Formula & Symmetry & System & Theory & Remark & Result \\
\hline
bare (10-10) face of hexagonal wurtzite ZnO & - & ligand transfer O* + Hhfac → O-H* + hfac*, which hands hfac to a top Zn atom (originally bonded to 3 O), 1.34 nm² cell & r²SCAN+rVV10 & not checked against measurements; a higher saddle may lie on the way; a lower path may exist; the saddle covers only a later part of the step; the saddle may be that of another motion & forward activation energy, relative to the initial state (IS) 0.13 eV; transition state energy with respect to the separated reactants -2.23 eV; overall activation energy, taken as the largest climb from any state to a later one 0.13 eV \\
diamond cubic Si & - & Ru at an interstitial site, charge 0, spin 1, about Td symmetry, nucleus: Si with 4 Si at 2.33 to 2.39 Å and 1 Ru at 2.44 Å, 2.44 Å from the atom with the most spin, mean of 4 alike & PBEsol on HSE06 geometries & the isotropic part lacks core polarization & isotropic HFCC of ²⁹Si -6.51 MHz; anisotropic HF interaction constant b for ²⁹Si (defined by A∥ = a + 2b) 3.99 MHz \\
NH2/NH-terminated β-Si3N4(0001) with 6.0 NH2 nm⁻² and 6.0 NH nm⁻² & - & N atom (in C10H24N3W; bonded to 2 C and W) of the adsorbed product of the step N-H* + W(NtBu)2(NMe2)2 → N-W(NtBu)2(NMe2)* + HNMe2, coverage 0.67 per nm² & r²SCAN on r²SCAN+rVV10 geometries & the product may have lower forms & net Bader charge of the nitrogen atom in the ground state -1.25 e; QTAIM charge of N in the presence of the core hole, including the hole's charge -1.18 e; change in adsorbate Bader electron population from the ground state to the core-hole state (overestimates electron transfer) 0.18 \\
amorphous InGaZnO4 (cooled at 3 K/ps) & - & In atom (neighbours O at 2.08, 2.08, 2.18, 2.18 and 2.25 Å; nearest metal Zn at 2.96 Å; 3.48 Å from the defect) at an O vacancy (charge +2; the missing O was bonded to 2 In and 1 Ga; nearest metals In at 2.5 Å, In at 2.6 Å, Ga at 2.6 Å, Ga at 3.2 Å and Zn at 3.2 Å) & r²SCAN ΔSCF & not checked against measurements; a learned potential made the glass; without the cell's charged background, about 0.2 eV higher per unit of positive charge & In 3d core-level shift (CLS) from the mean In binding energy in the pristine film 0.05 eV \\
C & Fd-3m & Ru on C's site, net spin 0 μB at charge 0 and 1 μB at charge -1 & DFT-r2SCAN & one charge would lose its carrier to a band; such values missed their lab check & reorganization energy in charge state 0, from the optimized geometry of charge state -1 0.30 eV; electron–phonon coupling strength (Huang–Rhys factor) in charge state 0, from the geometry of charge state -1 8.5; effective mode energy in charge state 0, one-dimensional 0/-1 configuration coordinate 36 meV; reorganization energy in charge state -1, from the optimized geometry of charge state 0 0.16 eV; electron–phonon coupling strength (Huang–Rhys factor) in charge state -1, from the geometry of charge state 0 5.2; effective mode energy in charge state -1, one-dimensional 0/-1 configuration coordinate 30 meV \\
TiN & Fm-3m & unsupported 0.21-nm-thick nanosheet with (100) faces, made, 1 atomic layer, 300 K, current along [001] & DFT-r2SCAN & not checked against measurements; magnetic here, unlike the bulk, perhaps spuriously; another spin state competes & width-normalised ballistic conductance for a chemical potential shift of -0.2 eV 1.48 G₀/nm; width-normalised ballistic conductance for a chemical potential shift of -0.1 eV 1.32 G₀/nm; width-normalised ballistic conductance for a chemical potential shift of +0.1 eV 0.767 G₀/nm; width-normalised ballistic conductance for a chemical potential shift of +0.2 eV 0.807 G₀/nm \\
gaseous FeOBr2 & - & name: dibromooxoiron & ωB97M-V without VV10//ωB97X-D3(BJ) & - & permanent electric dipole moment 0.90 D \\
SiH3(NMe2) adsorbed on hydroxylated hexagonal La2O3(0001), with 10.0 OH per nm² & - & coverage 0.83 per nm², intact & r²SCAN+rVV10 & one of several forms of this termination; the surface is metastable, as it has a lower form & sum of the net atomic Bader charges over the adsorbate 0.04 e; E_vac(after adsorption) − E_vac(before adsorption) 0.67 eV \\
PdCl2 bulk phase & Pnnm & etch reaction PdCl2(s) + 2 NH3(g) → PdCl2(NH3)2(g) & HSE06-D3(BJ)//r²SCAN+rVV10 & only r2SCAN+rVV10 has a lab check's verdict & overall energy of reaction per atom etched -0.67 eV \\
reaction Si(OCH2CH3)4 + H2O → CH3CH2OH + Si(OH)(OCH2CH3)3 in aqueous solution & - & undissociated molecules at 1 mol/L in pure water, no explicit solvent & r²SCAN-D4/SMD//B3LYP-D4 & checked against only a few measurements & Gibbs free energy change for the reaction at 25 °C -15.8 kJ mol⁻¹ \\
clean α-Al2O3(0001) surface & - & reaction Al* + 3 H(Me2amd)(g) → Al vacancy holding 3 H + Al(Me2amd)3(g) (Me2amd = N,N'-dimethylacetamidinate) at a top Al atom (originally bonded to 3 O), 1.37 nm² cell & HSE06-D3(BJ)//r²SCAN+rVV10 & r2SCAN+rVV10 missed its lab check on which materials etch & overall energy of reaction per atom etched -0.92 eV \\
Al(CH2CHCH2)I2* fragmentation step giving AlI2* + CH2CHCH2* on a RhAl(110) slab with an Al/Rh mixed termination & - & - & harmonic transition-state theory on optB88-vdW//rev-vdW-DF2 & the same calculation in rev-vdW-DF2 missed its lab check on barriers & log10 k_fwd (s⁻¹) at 200 °C 1.7; log10 k_fwd (s⁻¹) at 300 °C 3.8; log10 k_fwd (s⁻¹) at 400 °C 5.2; base-10 logarithm of the reactive sticking coefficient at 300 °C 0.0 \\
H2O* + F* → HF* + OH* step on the (111) surface of Mo & - & - & r²SCAN+rVV10//rev-vdW-DF2 & the same calculation in rev-vdW-DF2 missed its lab check; a lower minimum lies just before the saddle & activation energy Ea (reference: reactants adsorbed separately) 0.47 eV \\
MoP & P-6m2 & unsupported 0.49-nm-thick nanosheet with (11-20) faces, made, 3 atomic layers, 300 K, current along [1-100] & DFT-r2SCAN & not checked against measurements & width-normalised ballistic conductance for a chemical potential shift of -0.2 eV 2.22 G₀/nm; width-normalised ballistic conductance for a chemical potential shift of -0.1 eV 1.95 G₀/nm; width-normalised ballistic conductance for a chemical potential shift of +0.1 eV 2.04 G₀/nm; width-normalised ballistic conductance for a chemical potential shift of +0.2 eV 1.65 G₀/nm \\
(Gd, Ga)-codoped Hf0.5Zr0.5O2 in the antipolar Pbca structure (6.25% and 6.25% cation substitution, respectively, with compensating vacancies at 3.12% of O sites) & - & stress-free, one quasi-random Hf14Zr14Gd2Ga2O62 cell & DFT-r2SCAN & not checked against measurements & relative energy with respect to the ferroelectric Pca2_1 phase 2.2 meV per formula unit \\
rearranged F-containing amorphous HfO2 after replacement of 0.8 O/nm² with 2 F each & - & reaction O(surface) + 2 HF(g) → 2 F(surface) + H2O(g), 1.20 nm² cell & RPBE//r²SCAN+rVV10 & not checked against measurements; one patch of a glass that a learned potential made & integral reaction energy at this coverage, averaged from zero coverage -0.67 eV \\